DFT results

orthorhombic RuAl2N3 (010) surface in Pmmn, d_slab = 8.3 Å; DFT (LDA); near-Fermi-level density of states (DOS, window half-width ≈ 0.2 eV) 0.500 states/eV per atom
TiGe2 (titanium digermanide), (010)-oriented film, approximately 11 Å thick, with Al on the outermost Ge sites; DFT-PBE; near-Fermi-level density of states (DOS, window half-width ≈ 0.2 eV) 0.693 states/eV per atom
monoclinic Ir4ZnAlB4 (110) surface in C2/m, d_slab = 11.3 Å; DFT-PBE; near-Fermi-level density of states (DOS, window half-width ≈ 0.2 eV) 0.478 states/eV per atom
trigonal Ni2In3 in P-3m1; DFT-r2SCAN; near-Fermi-level density of states (DOS, window half-width ≈ 0.2 eV) 0.326 states/eV per atom
InSn, (010)-oriented film, approx. thickness: 10 Å, orientation: {110} (parent cubic basis), substitution: Cd for outermost In; DFT-PBEsol (remark: doubtful); near-Fermi-level density of states (DOS, window half-width ≈ 0.2 eV) 0.499 states/eV per atom
K5Ba2Sb3, (100)-oriented film, slab thickness of about 9 Å, indexed in the ordered cell, K atoms nearest the surface replaced with Rb; DFT (LDA); near-Fermi-level density of states (DOS, window half-width ≈ 0.2 eV) 0.242 states/eV per atom
monoclinic ZrMoSe4 in Cm, isolated sheet, 1 layer thick; DFT-PBE; near-Fermi-level density of states (DOS, window half-width ≈ 0.2 eV) 0.559 states/eV per atom
Cd2SSe in P4/mmm; DFT (LDA) (remark: doubtful); near-Fermi-level density of states (DOS, window half-width ≈ 0.2 eV) 0.164 states/eV per atom
orthorhombic PtGe2 (platinum digermanide) in Pnnm, (100) face, d_slab = 11.7 Å; DFT-PBE; near-Fermi-level density of states (DOS, window half-width ≈ 0.2 eV) 0.501 states/eV per atom
trigonal Co2NiSi6 (11-20) surface in P-3m1, d_slab = 3.8 Å; DFT-PBE; near-Fermi-level density of states (DOS, window half-width ≈ 0.2 eV) 0.517 states/eV per atom
orthorhombic CaAg (010) surface in Cmcm, d_slab = 11.4 Å; DFT-r2SCAN (remark: doubtful); near-Fermi-level density of states (DOS, window half-width ≈ 0.2 eV) 0.669 states/eV per atom
δ′-dititanium nitride; DFT-PBE; near-Fermi-level density of states (DOS, window half-width ≈ 0.2 eV) 0.416 states/eV per atom
monoclinic VSnS4 in C2/m, isolated sheet, 1 layer thick; DFT (LDA); near-Fermi-level density of states (DOS, window half-width ≈ 0.2 eV) 0.477 states/eV per atom; DOS spin polarization near EF 43.36 %; maximum local spin moment 0.632 μ_B
rutile VO2 in P42/mnm; WC; near-Fermi-level density of states (DOS, window half-width ≈ 0.2 eV) 0.476 states/eV per atom; DOS spin polarization near EF 94.91 %; maximum local spin moment 1.014 μ_B
tetragonal LaNiBP (100) surface in P4/nmm, d_slab = 8.1 Å; DFT-PBEsol; near-Fermi-level density of states (DOS, window half-width ≈ 0.2 eV) 0.424 states/eV per atom
Pt2Mo-type VNi2 (001) surface, d_slab = 15.0 Å; DFT-r2SCAN; near-Fermi-level density of states (DOS, window half-width ≈ 0.2 eV) 1.058 states/eV per atom
W2Mo in I4/mmm, (001) surface, 14.2 Å film; WC; near-Fermi-level density of states (DOS, window half-width ≈ 0.2 eV) 0.822 states/eV per atom
hexagonal Cr2SbTe (11-20) surface in P-6m2, d_slab = 8.0 Å; DFT-r2SCAN; near-Fermi-level density of states (DOS, window half-width ≈ 0.2 eV) 0.368 states/eV per atom; DOS spin polarization near EF 91.60 %; maximum local spin moment 3.749 μ_B
mitrofanovite Pt3Te4 in R-3m; DFT-PBE; near-Fermi-level density of states (DOS, window half-width ≈ 0.2 eV) 0.334 states/eV per atom
orthorhombic Ti3CN2 (001) surface in Immm, d_slab = 9.0 Å; DFT-PBEsol; near-Fermi-level density of states (DOS, window half-width ≈ 0.2 eV) 0.480 states/eV per atom
orthorhombic TaMo (100) surface in Cmmm, d_slab = 9.6 Å; DFT-PBE; near-Fermi-level density of states (DOS, window half-width ≈ 0.2 eV) 1.212 states/eV per atom
monoclinic TiNbCN (010) surface in C2/m, d_slab = 6.1 Å; DFT-PBEsol; near-Fermi-level density of states (DOS, window half-width ≈ 0.2 eV) 0.456 states/eV per atom
rhombohedral CdNiSe2 (11-20) surface in R3m, d_slab = 4.1 Å; DFT-PBEsol; near-Fermi-level density of states (DOS, window half-width ≈ 0.2 eV) 0.750 states/eV per atom; DOS spin polarization near EF 19.69 %; maximum local spin moment 0.423 μ_B
CoNi in R-3m, (10-10) surface, 4.9 Å film; DFT-PBEsol; near-Fermi-level density of states (DOS, window half-width ≈ 0.2 eV) 1.400 states/eV per atom; DOS spin polarization near EF -77.26 %; maximum local spin moment 1.862 μ_B
W2MoCrN4 in Cm; DFT-r2SCAN; near-Fermi-level density of states (DOS, window half-width ≈ 0.2 eV) 0.441 states/eV per atom; DOS spin polarization near EF 14.93 %; maximum local spin moment 2.131 μ_B
orthorhombic VWN2 (100) surface in Imm2, d_slab = 5.7 Å; DFT-PBE; near-Fermi-level density of states (DOS, window half-width ≈ 0.2 eV) 0.705 states/eV per atom
orthorhombic La3Pb7 (100) surface in Cmmm, d_slab = 9.5 Å; DFT-PBEsol (remark: doubtful); near-Fermi-level density of states (DOS, window half-width ≈ 0.2 eV) 0.621 states/eV per atom
NbWMo in P3m1, (11-20) surface, 4.5 Å film; DFT-PBEsol; near-Fermi-level density of states (DOS, window half-width ≈ 0.2 eV) 1.138 states/eV per atom
W (tungsten), (110)-oriented film, approximately 13 Å thick, with Co on the outermost W sites; DFT-PBEsol; near-Fermi-level density of states (DOS, window half-width ≈ 0.2 eV) 1.191 states/eV per atom; DOS spin polarization near EF -38.18 %; maximum local spin moment 1.006 μ_B
orthorhombic WSiGe (010) surface in Pmmn, d_slab = 16.1 Å; revPBE; near-Fermi-level density of states (DOS, window half-width ≈ 0.2 eV) 0.550 states/eV per atom
trigonal Hf2CN (10-10) surface in P-3m1, d_slab = 5.5 Å; DFT-PBEsol; near-Fermi-level density of states (DOS, window half-width ≈ 0.2 eV) 0.753 states/eV per atom
HfC (hafnium carbide), (110)-oriented film, roughly 14 angstroms thick; DFT-r2SCAN (remark: doubtful); near-Fermi-level density of states (DOS, window half-width ≈ 0.2 eV) 0.269 states/eV per atom